Within HSE06, NaAg3Ti2Se6 [P31m] is found to have a calculated band gap E_g of 1.1 eV.
Within r2SCAN, triclinic Sr3Zr2TiB6O18 [P-1, #2] is found to have a volume of 12 Å³/atom.
Within r2SCAN, cubic Cu3Sc3Sb4 [I-43d, #220] is found to have a bulk modulus B of 87 GPa.
Within r²SCAN+U, trigonal MnZn3O4 [P3m1, #156] is found to have a ΔH_f of -1.8 eV/atom.
monoclinic TiMgO2 [C2/m, #12] was studied in r²SCAN+U, where its bulk modulus B equals 170 GPa.
Within r²SCAN+rVV10, monoclinic PtSe4 [P21/c, #14] is found to have a volume of 23 Å³/atom.
Within r2SCAN, orthorhombic CdTe2 [Pnnm, #58] is found to have a shear elastic modulus of 11 GPa and a Young's modulus of 32 GPa.
Within r2SCAN, hexagonal Al4ZnON4 [P63mc, #186] is found to have a ρ of 3.84 g/cm3, an E_compound − E_competing phases of 3 meV atom⁻¹ and a cohesive energy per atom of 5.44 eV/atom.
cubic Ta2NaKO6 [Fm-3m, #225] was studied in a fit to the RPA's screening (on r²SCAN's bands), where its inverse range of the dielectric screening equals 1.37 Å⁻¹.
Within r2SCAN, hexagonal GaZn4Ag3 [P-6m2, #187] is found to have a volume of 16 Å³/atom.
Within r²SCAN+rVV10, the (111) surface of monoclinic IrCoGd2B4 [P21/m, #11] is found to have a surface energy per unit area of 2.2 J/m2.
rhombohedral Ta5TmB12 [R-3m, #166] was studied in r2SCAN, where its ρ equals 11.83 g/cm3 and its density of states at the Fermi level equals 0.246 per eV per atom.
cubic AlSc3O [Pm-3m, #221] was studied in r²SCAN+rVV10, where its ρ equals 3.56 g/cm3, its E_compound − E_competing phases equals -44 meV atom⁻¹, its cohesive energy per atom equals 5.44 eV/atom and its density of states at the Fermi level equals 0.63 per eV per atom.
orthorhombic SnZrTe3 [Fddd, #70] (temperature: 600, bands: hse06, carriers: holes, doping: 19) was studied in strained cells' levels (r²SCAN, without spin-orbit coupling), where its valence-band deformation potential equals 2.3 eV.
orthorhombic Co2FeB3 [Cmcm, #63] was studied in r2SCAN, where its ΔH_f equals -0.2 eV/atom.
The (130) surface of TlNbSe3 [Cmc21] was studied in r²SCAN+rVV10 (remark: perhaps lowered by a distortion), where its surface energy per unit area equals 0.3 J/m2.